Calculated properties

transition-state theory on HSE06-D3(BJ)//r²SCAN+rVV10 predicts that the reaction PH3(g) + H* → PH2* + H2(g) (exchange with a surface group; the two bonds swap partners) at a surface Si atom that is rebonded to a step on H-terminated Si(001)-(2×1) stepped surface whose SB step edges are rebonded (4.73 nm² slab cell) (remark: not checked against measurements) has a log10 k (s⁻¹) for barrier crossing from the adsorbed state, 800 °C of 2.2.

transition-state theory on ωB97M-V//r²SCAN+rVV10 predicts that the etch step (*O)2Si(OH)2 + HF(g) + H2O(g) → (*O)2SiF(OH) + H2O(g) + H2O(g) (HF replacing OH, with H2O as the proton's relay) on amorphous SiO₂ with a surface OH concentration of 4.1 × 10¹⁴ cm⁻² (initial d(Si–O) = 1.60, 1.63, 1.64, 1.64 Å at one Si site, 1.45 nm² supercell) (remark: r2SCAN+rVV10 missed its lab check on barriers; one patch of a glass that a learned potential made; one site of one small amorphous model; the products lie above the transition state; the surface is metastable, as it has a lower form) has a log10 k (k in s⁻¹) at 25 °C, starting from the adsorbed state of 0.2, a log10 k (k in s⁻¹) at 250 °C, starting from the adsorbed state of 4.8 and a log10 k (k in s⁻¹) at 600 °C, starting from the adsorbed state of 7.3.

transition-state theory on rev-vdW-DF2//r²SCAN+rVV10 gives the reaction SiHCl3(g) → SiHCl2* + Cl* (dissociative adsorption) at the two atoms of one dimer (bare Ge and bare Ge) on otherwise H-passivated Si(001)-2×1 surface (2.36 nm² slab cell) (remark: r2SCAN+rVV10 missed its lab check on barriers) a log10 k (s⁻¹) for barrier crossing from the adsorbed state, 800 °C of 9.8 and a log10 k (s⁻¹) for barrier crossing from the adsorbed state, 1000 °C of 10.1.